formula & system & theory & remark & result \\
\hline
2H-MoS2 (P63/mmc) with Nb on 12.5% of the Mo sites (2.3×10²¹ cm⁻³) & bulk layered crystal, periodic array of neutral dopants, at the undoped r2SCAN+rVV10 lattice, no spin-orbit coupling & LAK on r²SCAN+rVV10 geometries & the same calculation in HSE06 missed its lab check & optical effective mass along c (undoped host with as many holes in rigid bands) 1.14 m_e; optical effective mass perpendicular to c (undoped host with as many holes in rigid bands) 0.899 m_e \\
pseudomorphic Ta on Mo(110) & 1 monolayer & r²SCAN+rVV10 & - & work function 4.98 eV; shortest distance from the first layer to substrate Mo 2.75 Å; Bader charge per atom of the first layer 0.08 e; magnitude of the top layer's Hirshfeld spin moment per atom 0.00 μB; top layer's d-band centre relative to the Fermi level 1.09 eV \\